Formula & System & Method & Remark & Electron effective mass from the plasma frequency (undoped host, rigid bands, same n) [m_0] & Bare plasma energy for the same number of electrons in the rigid bands of the undoped host [eV] \\
\hline
Si (Fd-3m) with Te on 0.781% of the Si sites (3.9×10²⁰ cm⁻³) & periodic array of neutral dopants, at the undoped r2SCAN lattice, no spin-orbit coupling & HSE06 on r²SCAN geometries & this method missed its lab check & 0.353 & 1.74 \\